Crystal & Space group & Functional & Result \\
\hline
B2 RhGa & Pm-3m & DFT-r2SCAN & rhodium 4d occupation number per atom 8.4; mean energy of the filled rhodium 4d states measured from the Fermi level -3.32 eV; gallium 4s occupation number per atom 1.0; mean energy of the filled gallium 4s states measured from the Fermi level -8.35 eV; gallium 4p occupation number per atom 2.0; mean energy of the filled gallium 4p states measured from the Fermi level -5.02 eV \\
C$_7$H$_8$N$_2$O & C2/c & r²SCAN+rVV10 & mean C Bader volume 9.5 Å3; mean H Bader volume 5.8 Å3; mean O Bader volume 17.7 Å3; mean N Bader volume 14.2 Å3 \\
La$_4$Bi$_2$Sb & I-42d & r²SCAN+rVV10 & absolute value of the nuclear quadrupole coupling constant of bismuth 153 MHz; highest Bi NQR frequency 25.4 MHz; Sb-site V$_{zz}$ 8.14 ×10²¹ V/m²; η of the EFG at Sb 0.00; absolute value of the nuclear quadrupole coupling constant of antimony 107 MHz; highest Sb NQR frequency 32.1 MHz \\
MnZnGa$_2$ & P4/mmm & DFT-r2SCAN & d$_{NN}$(Mn–Ga) 2.74 angstrom; d$_{NN}$(Zn–Ga) 2.74 angstrom \\
Cs$_2$CdSnSe$_4$ & I-42m & r²SCAN+rVV10 & m$_e$* 0.41 m0 \\
YRuB$_2$ & Pnma & DFT-r2SCAN & worst-axis resistivity scaling figure of merit ρ$_0$ × λ 25.2 ×10⁻¹⁶ Ω m² \\
Na3Sr2NpS6 & C2/m & r²SCAN+rVV10 & largest magnetic moment from the spin density integrated over an atomic sphere 2.37 Bohr magnetons \\
RbNa$_2$AcCl$_6$ & R3 & r²SCAN+rVV10 & formation energy from the elements -2.4 eV/atom \\